compound, space group, system, theory, remark, WF [eV]
V2Te3, "C2/m, #12", "nanosheet, 1-layer slab", HSE06+D3(BJ), -, 4.7
CrP4, C2/c, "(001) surface, 7.9 Å film", DFT (PBEsol), doubtful, 5.2